DFT results

At the r²SCAN level, the (100) surface of tetragonal RuLaGe₃ (I4mm) (top layer RuLaGe3, then RuLaGe3) shows an outer atoms move out from slab middle (La) of -0.21 Å and an outer atoms move out from slab middle (Ru) of -0.08 Å.
According to r²SCAN, the (001) surface of orthorhombic Sn₃TiO₈ (Immm) (top layer 2 O, then TiSn₃O₄) has an empty surface states below conduction bottom of 0.13 eV and a tensile surface stress averaged over directions of 0.8 N/m.
According to HSE06, S migration by the interstitial mechanism in ZnTe (F-43m) (zinc-blende, charge -2) has a migration barrier (in all three dimensions) of 0.99 eV.
According to HSE06, niobium at the titanium position in anatase titania (remark: shallow levels aren't counted) has an only stable charge of 1 e.